Calculated properties

At the DFT-r2SCAN level, hexagonal ScAuIn (No. 194) shows a density of states within about 0.2 eV of the Fermi energy of 0.467 states/eV per atom.
According to PET-MAD-S 1.6 (machine-learned potential), the (101) tetragonal Ru2ZnAl3 surface (No. 123) (5.8 Å thin film) has a surface energy of 2.48 J/m2.
At the PET-OMat-S (machine-learned potential) level, tetragonal Ba2CrO3F (No. 129) shows a lowest optical phonon frequency at Γ (imaginary shown as negative) of 30.93 cm⁻¹.
According to DFT-HSE06, a Sr_K center in cubic K2HfTaO6 (No. 225) (site fraction 1/8) has a ΔE_sub of -5.58 eV.
According to MACE-MPA-0 (machine-learned potential), rhombohedral InBiS2 (No. 166) has a volume of 26.0 Å³/atom.
According to DFT-PBEsol, monoclinic LuNbO4 (No. 12) has a heat of formation of -3.13 eV atom⁻¹.
At the DFT-PBEsol level, a neutral Zr vacancy in K2ZrTaO6 (Fm-3m) (40-atom cell) shows a density of states within about 0.4 eV of the Fermi energy of 0.770 states/eV per atom.
At the r2SCAN+D3(BJ) level, a neutral In_i center in triclinic InAl5PAs5 (No. 1) (36-atom supercell) shows a calculated largest gap near EF of 0.718 eV and a calculated HOMO-LUMO energy gap ΔEHL of 0.000 eV.
According to DFT-r2SCAN, hexagonal YZr11 (No. 191) has a cell parameter a of 10.23 Å and a c-axis length of 3.188 Å.
According to DFT-r2SCAN, Cu3FeSe4 (P-43m) has a cell parameter a of 5.524 Å.
At the DFT-PBEsol level, a neutral Ir_Sc center (next to 4 Al, 4 Ir and 6 Sc) in orthorhombic Sc4IrAl3 (No. 47) (relative to the pure elements, supercell of 32 atoms) shows a defect formation energy of 0.74 eV.
According to DFT-r2SCAN, a neutral Si_Sn center (next to 3 C and 1 Si) in trigonal Sn2Si9C (No. 156) (36-atom supercell) has a density of states within about 0.4 eV of the Fermi energy of 0.125 states/eV per atom.
At the DFT-HSE06 level, a Zn_Al center in orthorhombic La5Pd2Al (No. 69) (site fraction 1/4) shows a density of states within about 0.4 eV of the Fermi energy of 0.877 states/eV per atom.
According to DFT-r2SCAN, a Br_Se center (site 3 of 5) in trigonal Cd7ZnSe5Te3 (No. 156) (site fraction 1/15) has a ΔE_sub of 0.72 eV.
According to PET-OMAD-S (machine-learned potential), orthorhombic Ba2Sr3Ca (No. 38) has a Hill-averaged shear modulus GH of 5.41 GPa, an isotropic Young's modulus in the Voigt–Reuss–Hill (VRH) scheme of 13.88 GPa, a largest normal-mode wavenumber at the simulation cell's Brillouin-zone center of 104.7 cm⁻¹, an enthalpy of mixing ΔH_mix from the P-62m end members Ba5Ca and Sr5Ca of 8.846 meV/atom, a Poisson's ratio (Hill) of 0.282 and an aggregate compressional wave velocity VP of 2.412 km s⁻¹.
At the DFT-PBEsol level, a neutral Rh_W center in tetragonal Mg3WRh4 (No. 139) (32-atom supercell) shows a density of states within about 0.4 eV of the Fermi energy of 0.475 states/eV per atom.
At the DFT-HSE06 level, the (100) tetragonal Pd5Cu2Sb surface (No. 139) (10.1 Å thin film) shows a density of states within about 0.2 eV of the Fermi energy of 0.283 states/eV per atom.
At the DFT-HSE06 level, a neutral V_Sc center in tetragonal Sc2Rh5AlB2 (No. 127) (relative to the pure elements, supercell of 40 atoms) (remark: doubtful: it includes the strain energy of another functional's geometry) shows a defect formation energy of 4.43 eV.
At the DFT-PBEsol level, the (001) tetragonal CoNi4 surface (No. 87) (3.5 Å thin film) shows a total magnetic moment per atom of 0.92 μ_B/atom.
At the HISS level, In9SnBi2 (P4/mmm) shows a density of states within about 0.4 eV of the Fermi energy of 0.444 states/eV per atom.
According to DFT-HSE06, skutterudite IrAs3 has a calculated largest gap near EF of 0.769 eV and a calculated HOMO-LUMO energy gap ΔEHL of 0.769 eV.
At the N12-SX level, an Ir_Mg center in cubic Mg2Si (site fraction 1/32) (remark: doubtful: a hybrid seldom loses a moment, so this one has probably kept a false state from its start) shows a calculated largest gap near EF of 0.239 eV, a calculated HOMO-LUMO energy gap ΔEHL of 0.000 eV, a total magnetic moment per cell of 0.000 μB and a largest atomic spin magnetic moment of 0.000 μB. Measurements on undoped Mg2Si (antifluorite, Fm-3m) find a band gap of 0.77 eV (0 K).
According to rVV10, a P_S center (site 1 of 3) in trigonal HfPt2S3Se3 (No. 156) (site fraction 1/12) (remark: doubtful: the moment doesn't fit the electron count, so bands are partly filled on this k-mesh) has a total magnetic moment per cell of 0.578 μB and a largest atomic spin magnetic moment of 0.080 μB.
According to DFT-PBEsol, a neutral Al_Mg center (next to 11 Al and 1 Mg) in orthorhombic Mg3Al13 (No. 38) (32-atom supercell) (remark: doubtful: the k-mesh, or the interpolation on it, may be too coarse) has a density of states within about 0.4 eV of the Fermi energy of 0.354 states/eV per atom.